Calculated properties

Calculations on substitutional silicon on the yttrium site complexed with substitutional fluorine on the oxygen site in cubic yttrium oxide (Ia-3) (charge -2, C1 symmetry, atom: the defect's Si, with 2 O as neighbours) with r²SCAN (remark: the structure may be metastable in r2SCAN) yield a highest local vibrational mode (LVM) frequency with only this atom allowed to move of 421 cm-1, an Einstein-oscillator wavenumber ν̃_E for one atom vibrating along its second-stiffest axis in an otherwise rigid lattice of 389 cm-1 and an Einstein-oscillator wavenumber ν̃_E for one atom vibrating along its axis of smallest force constant in an otherwise rigid lattice of 233 cm-1.
Calculations on HfO2 in the antipolar Pbca structure, dual-substituted on the cation sublattice with 9.38% La and 9.38% V (unstressed, disorder represented by a single Hf26La3V3O64 quasirandom cell) with r²SCAN+rVV10 (remark: not checked against measurements; the polar phase is strongly distorted) yield an E − E_Pca2_1 of 24.2 meV per formula unit.
With rev-vdW-DF2//r²SCAN+rVV10, we obtain for Si2Cl6 adsorbate on a bare β-Si3N4(0001) slab (coverage 0.67 × 10¹⁴ cm⁻², molecular state) (remark: not checked against measurements; partly dissociated, with a bond stretched by over 18%; the surface is metastable, as it has a lower form; at best metastable, as a reacted form is lower in r2SCAN+rVV10) an adsorption energy (negative if bound) of -3.44 eV.
With one-shot HSE06 on r²SCAN+rVV10 orbitals and geometries, we obtain for an unsupported (001) nanosheet comprising 6 cationic layers of m-ZrO2 (P21/c) (2×1 cell, bare, 2 Gd and 1 V_O per 54 Å² cell with Gd substituted for Zr, dopants in the outermost cation layer) (remark: not checked against measurements) a solution energy relative to bixbyite Gd2O3 and monoclinic ZrO2 of -0.037 eV per Gd.
With PBEsol ΔSCF on HSE06 geometries, we obtain for an O atom (bonded to 1 Si at 1.59 Å and 1 Hf at 2.01 Å with an angle of 160°; 0.1 Å into the amorphous HfO2 from the SiO2/HfO2 interface nearest the channel's lower face) in a stack of HfO2/SiO2 on Si0.5Ge0.5(001) strained to Si (remark: atoms' shifts narrowly missed their lab check; one small model of the interface; the alloy is an ordered stand-in; includes this model's interface dipole) an O 1s photoelectron peak shift in binding energy, zeroed at the mean line within the amorphous SiO2 film on the channel's upper side of -1.02 eV, an initial-state contribution to the O 1s core-level shift relative to the mean line position inside the amorphous SiO2 on the upper face of the channel of -0.43 eV and a final-state contribution to the O 1s core-level shift relative to the mean line inside the amorphous SiO2 on the upper face of the channel of -0.59 eV.
Calculations on the gas-phase protolysis TaH2F3 + H2 → TaH3F2 + HF with CCSD(T)//ωB97X-D3(BJ) (remark: the same calculation in ωB97M-V missed its lab check on transition metals' reaction enthalpies) yield a ΔHr(T = 298 K) of 151.1 kJ/mol.
Calculations on the aqueous cleavage of the Ge-Ge bond of GeH(GeH3)(OH)-GeH3 (a cluster model of germanium) by water (helped by NH3) (3 further explicit waters, etchant at 1 mol/L, associative path) with ωB97M-V/C-PCM//B3LYP-D4 (remark: this method missed its lab check; ωB97M-V's barriers for Ge and SiGe are far above those from measured etch rates) yield a Gibbs free energy barrier at 25 °C (largest rise from the reactants or any preceding minimum) of 115.7 kJ/mol and a log₁₀(k_TST/s⁻¹) per bond (25 °C, [etchant] = 1 M) of -7.5.
With r²SCAN molecular dynamics, we obtain for one impact of a neutral 50 eV Ar atom on Cl-covered Si0.5Ge0.5(100)(2×1) (two Cl per dimer, one on each atom) (incident at 75° from the normal, on a line that passes 1.96 Å from Cl 2.0 Å above the top and 1.78 Å from Cl 1.9 Å above the top, slab at 0 K, at the moment of the greatest force on the projectile) (remark: one trajectory, not a mean) an instantaneous force on the projectile of 9.0 eV/Å, a projectile distance to the closest chlorine atom of 2.08 Å, a projectile depth below the topmost host atom (negative if above) of -3.98 Å and a projectile KE of 46.97 eV.
With r²SCAN+rVV10, we obtain for a gain peak (mostly the antisymmetric C-H stretch of CH3 bonded to In; the lower in wavenumber of 2 such) in the infrared difference spectrum (after less before, reacting groups only, field normal to the surface, 20 cm-1 line width) of the step O-H* + InMe3 → O-InMe2* + CH4 on hydroxylated m-HfO2(-111) with 2.3 terminal and 2.3 bridging OH groups per nm² (1.3 nm² surface cell) (remark: not checked against measurements; noisy force constants; the product may have lower forms) an increase in IIR per cell, reported as one line of the same peak amplitude of 9.6 km/mol.
With PBEsol on r²SCAN geometries, we obtain for interstitial lithium (Li_i) diffusion in tantalum (P42/mnm) (remark: not checked against measurements; activation energies built on it missed their lab check) an activation energy for migration in the [001] direction of 0.76 eV and a 3D migration barrier of 0.81 eV.
With RPBE, we obtain for a single antimony adatom at a close-packed step of Ir(100) an energy change for attachment to the step from the lower terrace, relative to the terrace site of 0.169 eV.
Calculations on oxygen in an interstitial position complexed with substitutional gallium on the silicon site in 4H-silicon carbide (4H host, complex of charge +1 spanning the Si site (4 C atoms 1.88–1.89 Å away) and the C site (4 Si atoms 1.88–1.90 Å away)) with r²SCAN (remark: such values missed their lab check) yield an initial-state chemical shift of the carbon 1s binding energy for one atom 1.7 Å from the centre of the defect, referenced to the perfect lattice of 3.82 eV, a C 1s binding-energy shift from the defect-free crystal in the initial-state approximation (average of 2 atoms 2.2 Å from the defect center) of 0.12 eV, an initial-state chemical shift of the silicon 2p binding energy for one atom 2.6 Å from the centre of the defect, referenced to the perfect lattice of 1.00 eV, an initial-state chemical shift of the carbon 1s binding energy for one atom 2.6 Å from the centre of the defect, referenced to the perfect lattice of 0.61 eV, an initial-state chemical shift of the carbon 1s binding energy for one atom 2.8 Å from the centre of the defect, referenced to the perfect lattice of 0.23 eV and an initial-state Si 2p ΔBE referenced to the defect-free host (1 atom, distance to defect center 2.9 Å, algebraic minimum over 2 nonequivalent sites at that distance) of 0.22 eV.